rhombohedral GeSi$_{3}$C$_{3}$Sn [R3m, rhombohedral] (+0.5% uniaxial deformation along [1$\bar{1}$00]) was studied in DFT-PBEsol, where its ⟨ε$_{⊥}$⟩ equals -0.097 %.
cubic SrZrO$_{3}$ was studied in DFT-PBE (remark: doubtful), where its hole effective mass m$_{h}$* harmonically averaged over directions equals 1.266 m0.
rhombohedral ZnSiN$_{2}$ [R$\bar{3}$m, rhombohedral] (-1% isotropic strain within the (0001) plane) was studied in DFT-PBE, where its lowest zone-centre optic mode frequency (negative when imaginary) equals 83.29 1/cm, its average electronic part of the relative permittivity equals 6.820, its static refractive index n(0) averaged over directions equals 2.612 and its optical anisotropy Δn (n$_{e}$ − n$_{o}$) equals 0.221. As measured, ZnSiN2 (Pna21) has a refractive index of 2.18 (film, at 676.4 nm, in the basal plane, TM guided mode, assumed to be n_y).
orthorhombic CdS [Cmc2$_{1}$, orthorhombic] was studied in DFT-PBEsol, where its computed E$_{g}$ equals 1.08 eV. In the lab, CdS (wurtzite, zincblende) shows a band gap of 2.42 eV (300 K, direct).
monoclinic ordered Sc$_{0.4}$In$_{0.4}$Ga$_{0.2}$N [Cm, monoclinic] (strained +3% in shear between [100] and [010]) was studied in DFT-r2SCAN, where its computed minimum direct band gap equals 2.366 eV.
Within SCAN, Ba2AlNbO6 [P4/mmm] is found to have a computed E$_{g}$ of 0.68 eV.
Within WC, Ag4S3 [R-3m] (on the lattice of Ag4Se3) is found to have a mean density of states in a window of roughly ±0.2 eV centred on E$_{F}$ of 0.752 states/eV per atom.
Within GFN1-xTB (tight binding), monoclinic ordered Ge$_{0.5}$Si$_{2.5}$N$_{4}$ [Pm, monoclinic] (+2.4% uniaxial deformation along [001]) is found to have an E$_{strained}$ − E$_{unstrained}$ of 4.584 meV per atom and a uniaxial stress (tension positive) of 5.361 GPa.
Within DFT-PBEsol, SiGe [R3m] is found to have a hole effective mass m$_{h}$* harmonically averaged over directions of 0.130 m0.
rhombohedral ordered CdS$_{0.6}$Se$_{0.4}$ [R3m, rhombohedral] (+3% isotropic strain within the (0001) plane) was studied in DFT-PBEsol, where its hole effective mass m$_{h}$* harmonically averaged over directions equals 0.216 m0, its E$_{strained}$ − E$_{unstrained}$ equals 12.62 meV per atom and its direction-averaged in-plane stress σ$_{ip}$ (positive for tension) equals 2.687 GPa.
Within DFT-r2SCAN, ScGa2AlO6 [P-6m2] is found to have a formation energy of -2.62 eV atom⁻¹.
CaGeS2 [R-3m] was studied in DFT-PBE, where its atomic volume equals 22.1 A^3/atom.